Calculations on a neutral Mg-on-Pd antisite (site 1 of 4) in Mg2Pd9Au in P4/mmm (24-atom cell) with rev-vdW-DF2 yield a density of states within about 0.4 eV of the Fermi level of 0.781 states/eV per atom.
With r2SCAN+SOC, we obtain for BaPd₃Ga₄ in P4/mmm a density of states within about 0.4 eV of the Fermi level of 0.417 states/eV per atom.
Calculations on a neutral missing germanium atom in HfFeGe in P4/nmm (periodic cell with 24 atoms) with HSE06 hybrid DFT yield a density of states within about 0.4 eV of the Fermi level of 0.373 states/eV per atom, a spin polarisation near the Fermi level of -26.24 %, a net spin moment of the cell of 19.33 μB and a largest spin moment on one atom of 2.900 μB.
Calculations on a neutral missing yttrium atom in Y₂RuNi in Fm-3m (periodic cell with 32 atoms) with HSE06 hybrid DFT yield a density of states within about 0.4 eV of the Fermi level of 0.450 states/eV per atom.
Calculations on a neutral gallium antisite on the niobium site in NbZn₂Ga in P4/mmm (periodic cell with 32 atoms) with r2SCAN meta-GGA yield a density of states within about 0.4 eV of the Fermi level of 0.229 states/eV per atom.
Calculations on a sheet of GdTe3 with r2SCAN meta-GGA yield a density of states within about 0.4 eV of the Fermi level of 0.233 states/eV per atom and a largest spin moment on one atom of 7.080 μB.
With vdW-DF-cx, we obtain for a neutral missing manganese atom in Mn₂Al₅ in R-3m (periodic cell with 28 atoms) a density of states within about 0.4 eV of the Fermi level of 0.458 states/eV per atom.
With HSE03, we obtain for a magnesium-for-niobium substitution in D022 niobium trialuminide (1/9 substitution) a density of states within about 0.4 eV of the Fermi level of 0.162 states/eV per atom.
Calculations on a hafnium-for-tantalum substitution (14-fold site) in Ta₈V in I4/mmm (1/24 substitution) with HISS yield a density of states within about 0.4 eV of the Fermi level of 1.098 states/eV per atom.
With r2SCAN+rVV10, we obtain for a beryllium-for-silicon substitution in xifengite (Fe₅Si₃) (1/12 substitution) a density of states within about 0.4 eV of the Fermi level of 0.664 states/eV per atom, a spin polarisation near the Fermi level of -59.78 %, a net spin moment of the cell of 39.08 μB and a largest spin moment on one atom of 2.774 μB.
With optPBE-vdW, we obtain for HfTi₂NbN₄ in P4mm a density of states within about 0.4 eV of the Fermi level of 0.424 states/eV per atom.
With HSE06 hybrid DFT, we obtain for an indium-for-germanium substitution (next to 1 C) in ordered Ge₀.₄Si₀.₆C in P1 (1/8 substitution) a density of states within about 0.4 eV of the Fermi level of 0.078 states/eV per atom.
With HSE06 hybrid DFT, we obtain for C15 TiCo₂ a density of states within about 0.4 eV of the Fermi level of 0.896 states/eV per atom.
With r2SCAN meta-GGA, we obtain for a gold-for-magnesium substitution in MgLaCuZn in F-43m (1/8 substitution) a density of states within about 0.4 eV of the Fermi level of 0.534 states/eV per atom.
Calculations on Cd substituting for Mn in MnCo2Ge in Fm-3m (25% Cd) with DFT (PBEsol) yield a density of states within about 0.4 eV of the Fermi level of 0.517 states/eV per atom, a spin polarisation near the Fermi level of 41.47 %, a net spin moment of the cell of 15.03 μB and a largest spin moment on one atom of 2.846 μB.
With OFR2, we obtain for a neutral missing arsenic atom (next to 4 Al and 2 Ga) in GaAl₆P₃As₄ in P-1 (periodic cell with 28 atoms) a density of states within about 0.4 eV of the Fermi level of 0.230 states/eV per atom.
Calculations on a neutral Ni vacancy (site 3 of 3) in Ni3Si in I4/mmm (32-atom cell) with rMS-RPBEl yield a density of states within about 0.4 eV of the Fermi level of 0.882 states/eV per atom.
Calculations on U₂Co₂In in P4/mbm with r2SCAN+rVV10 yield a density of states within about 0.4 eV of the Fermi level of 1.846 states/eV per atom.
Calculations on a neutral selenium antisite on the sulfur site (next to 1 Mo and 2 Ta) in TaMoS₂Se₂ in Pmc2₁ (periodic cell with 24 atoms) with r2SCAN+D3(BJ) yield a density of states within about 0.4 eV of the Fermi level of 0.435 states/eV per atom.
Calculations on AuCu₅ in P-62m with DFT (PBEsol) yield a density of states within about 0.4 eV of the Fermi level of 0.310 states/eV per atom.
Calculations on Sn substituting for Zn in Ir2Zn2Ga in P4/mbm (1 in 12) with r2SCAN meta-GGA yield a density of states within about 0.4 eV of the Fermi level of 0.291 states/eV per atom.
Calculations on an antimony-for-niobium substitution (next to 2 C and 4 N) in TiNb₃C₂N₂ in I4/mmm (1/12 substitution) with HISS yield a density of states within about 0.4 eV of the Fermi level of 0.280 states/eV per atom.
With DFT (PBEsol), we obtain for a neutral nitrogen antisite on the arsenic site (site 1 of 2) in In₄NAs₂Sb in R3m (periodic cell with 32 atoms) a density of states within about 0.4 eV of the Fermi level of 0.165 states/eV per atom.
With HSE06 hybrid DFT, we obtain for a neutral missing palladium atom (site 2 of 3) in Ba₂Pd₄ZnIn₃ in C222 (periodic cell with 30 atoms) a density of states within about 0.4 eV of the Fermi level of 0.450 states/eV per atom.
With rVV10, we obtain for a neutral missing platinum atom in Hf₃PtSe₈ in P-3m1 (periodic cell with 48 atoms) a density of states within about 0.4 eV of the Fermi level of 0.294 states/eV per atom.
With r2SCAN+SOC, we obtain for a neutral missing zinc atom (site 3 of 3) in Sr₄AuZn₃ in Pmm2 (periodic cell with 32 atoms) a density of states within about 0.4 eV of the Fermi level of 0.751 states/eV per atom.
With DFT (PBEsol), we obtain for a phosphorus-for-carbon substitution (next to 3 Mo and 3 Ta) in Ta₂Mo₅C₃N₄ in P-6m2 (8.33% P doping) a density of states within about 0.4 eV of the Fermi level of 0.405 states/eV per atom.
With DFT-LDA, we obtain for an oxygen-for-chlorine substitution in elpasolite Cs₂NaYbCl₆ (1/24 substitution) a density of states within about 0.4 eV of the Fermi level of 1.694 states/eV per atom.
With r2SCAN meta-GGA, we obtain for a lead-for-tin substitution in Ba₄CaAl₅Sn in P-6m2 (1/4 substitution) (remark: doubtful) a density of states within about 0.4 eV of the Fermi level of 0.303 states/eV per atom.
Calculations on a selenium-for-sulfur substitution in 1T-niobium(IV) sulfide (2.78% Se doping) with r2SCAN+D3(BJ) yield a density of states within about 0.4 eV of the Fermi level of 0.488 states/eV per atom.
Calculations on V3Ir5 in Amm2 with revTPSS yield a density of states within about 0.4 eV of the Fermi level of 0.839 states/eV per atom.
Calculations on a neutral missing aluminum atom (site 1 of 5) in Mo₂CoAl₉ in P1 (periodic cell with 36 atoms) with HSE06 hybrid DFT yield a density of states within about 0.4 eV of the Fermi level of 0.324 states/eV per atom.